First-principles data

Task: estimate the DFT-PBE result for the (010) facet of Ga₃AlAs₂Bi₂ in No. 8 (10.8 Å slab).
Answer: valence band maximum below the vacuum level 4.5 eV

Task: estimate the DFT (LDA) result for the (100) surface of In2AlAs3 in I-4m2 (10.5 Å film).
Answer: electron affinity 4.4 eV

Q: What does DFT-PBE give for a (100) slab of WGeSi (approximately 8 Å thick)?
A: The near-Fermi-level density of states (DOS, window half-width ≈ 0.2 eV) is 0.545 states/eV per atom.

Q: What does DFT-PBEsol give for the neutral V_Sn defect in a sheet of SnSb₂Te₄ (calculated in a cell of 28 atoms)?
A: The vertical height h between the lowest and highest atoms is 10.83 Å, the mean radial shift ⟨Δr⟩ of the defect's first neighbours (negative if inward) is -0.173 Å and the largest displacement of a host atom is 0.402 Å.

Q: What does DFT-PBEsol give for VMnO₃ in No. 155?
A: The unit cell dimension a is 5.059 Å, the c-axis lattice parameter is 13.56 Å, the mass per unit volume is 5.103 g cm⁻³, the average nearest-neighbour interatomic distance is 1.960 Å and the avg. distance from Mn to its 6 NNs is 2.069 Å.

Q: What does MACE-MPA-0 (machine-learned potential) give for the (100) facet of VWN₂ in No. 44 (5.7 Å slab)?
A: The surface energy γ is 1.9 J m-2.

Task: estimate the DFT-r2SCAN result for Si₄GeCSn₂ in No. 8.
Answer: avg. distance from Ge to its 4 NNs 2.456 Å and avg. distance from C to its 4 NNs 2.147 Å

Task: estimate the DFT (LDA) result for the (001) facet of Nb₃N₅ in No. 63 (15.5 Å slab).
Answer: electron affinity 4.1 eV

Q: What does DFT-PBEsol give for Si2CGe in Cm?
A: The unit cell dimension a is 11.41 Å, the b-axis length is 3.401 Å, the c-axis lattice parameter is 6.188 Å and the cell angle beta (conventional cell) is 99.55 °.

Task: estimate the DFT-PBE result for B1 SrO.
Answer: calculated VBM–CBM gap 3.3 eV
Measurements on SrO (Fm-3m) find a band gap of 5.8 eV.

Q: What does DFT-PBE give for the S_Sb defect (next to 2 Al, 1 Ga and 1 In) in InGaAl₂As₂Sb₂ in No. 6 (+1.2% biaxial strain in the (001) plane (indexed on the ordered cell), 12.5% S doping)?
A: The unit cell dimension a is 7.405 Å, the b-axis length is 4.358 Å, the c-axis lattice parameter is 7.550 Å, the mean dopant–neighbour distance over the 4 closest atoms is 2.610 Å and the ΔV_atom/V_atom is -0.658 %.

Task: estimate the DFT-r2SCAN result for the neutral Nᵢ defect in B2 TiRu in No. 221 (calculated in a cell of 32 atoms).
Answer: near-Fermi-level density of states (DOS, window half-width ≈ 0.4 eV) 0.272 states/eV per atom